DFT results

Task: estimate the r2SCAN+rVV10 result for a free-standing 2D crystal of ZrSe2.
Answer: electron affinity χ 5.14 eV

Task: estimate the rev-vdW-DF2 result for a free-standing 2D crystal of ordered GeS0.25Se0.25Te0.5 (isotropic in-plane strain of +1.6%).
Answer: electron affinity χ 3.94 eV

Q: What does HSEsol give for a free-standing 2D crystal of ordered In0.5Ga0.5Se (remark: doubtful)?
A: The electron affinity χ is 4.10 eV.

Task: estimate the DFT (PBE) result for a free-standing 2D crystal of ordered AlTe0.25Se0.5S0.25 (isotropic in-plane strain of +6%) (remark: doubtful).
Answer: electron affinity χ 4.17 eV

Q: What does rev-vdW-DF2 give for a free-standing 2D crystal of GeBi2Se2Te2 (remark: doubtful)?
A: The electron affinity χ is 5.22 eV.

Task: estimate the DFT (PBE) result for a free-standing 2D crystal of SnPtS3Se (uniaxial strain of +3% parallel to the shortest primitive vector) (remark: doubtful).
Answer: electron affinity χ 5.01 eV

Q: What does rSCAN give for a free-standing 2D crystal of WSSe (remark: doubtful)?
A: The electron affinity χ is 3.34 eV.

Task: estimate the DFT (PBE) result for a sheet of Mo2SSe3 (remark: doubtful).
Answer: electron affinity χ 3.68 eV